First-principles data

Within SCAN+rVV10, TaSnSe2 in P-6m2 is found to have a formation energy of -0.63 eV/atom. Pd4Au in Immm was studied in HSE06, where its calculated band gap E_g equals 0.00 eV. ScMn2Si2 in No. 139 was studied in optB88-vdW+U, where its net magnetic moment μ equals 0.66 μB per atom. Within r²SCAN, La2Ru2GeSi in No. 99 (at a pressure of 6 GPa) is found to have a minimum optical phonon frequency ω_min at the Γ point (imaginary modes negative) of 101.1 1/cm. Mo2W7 in No. 164 (in the Ti2W7 lattice) was studied in r²SCAN, where its average nearest-neighbour interatomic distance equals 2.728 angstrom and its ⟨d⟩ from the Mo site to its 14 NNs equals 2.920 angstrom. C2GeSi5 in No. 25 was studied in HSE06, where its calculated band gap E_g equals 0.00 eV. Within WC, GaAlN2 in No. 115 is found to have a calculated band gap E_g of 2.67 eV. Within HSE06, YSc3O8 in Cm is found to have a calculated band gap E_g of 5.37 eV. BTO (BaTiO3) in No. 11 was studied in PBEsol, where its minimum optical phonon frequency ω_min at the Γ point (imaginary modes negative) equals 49.50 1/cm. ZnCdSn2P2As2 in No. 5 (+1% [001] uniaxial strain) was studied in LAK, where its calculated band gap E_g equals 0.90 eV. Al5P2As3 in No. 119 (under biaxial strain of +2% in the (110) plane, other dimensions fixed) was studied in PET-MAD-S 1.6 (machine-learned potential), where its strain-induced change in total energy equals 8.660 meV/atom and its mean in-plane stress (negative in compression) equals 3.031 GPa. Within HISS, LiZn2ScSe4 in I-42m is found to have a C33 of 70.75 GPa, a C44 of 20.69 GPa, a Voigt-Reuss-Hill Poisson ratio ν_VRH of 0.343, a polycrystalline longitudinal elastic wave velocity v_l of 4.149 km s⁻¹, a S-wave velocity of the polycrystalline material of 2.028 km s⁻¹ and a θ_D from elastic constants of 234.2 K. MgLi2SiTe4 in No. 121 (+2% [100] uniaxial strain) was studied in r²SCAN, where its calculated band gap E_g equals 1.82 eV. Na2BiInSe4 in No. 10 was studied in SevenNet-0 (machine-learned potential) (remark: without LO-TO splitting), where its maximum zone-center phonon frequency (no LO-TO splitting) equals 150 1/cm. Mg3Zn2Se2Te3 in No. 160 was studied in PBE0, where its calculated E_g (direct) equals 2.500 eV. Mg3Zn3S2Te2Se2 in Cm was studied in r²SCAN, where its electron band mass equals 0.19 m₀.